Formula  Symmetry  Method  Formation energy [eV/atom]
Au2ZnSnS3Se  P1  r²SCAN  -0.36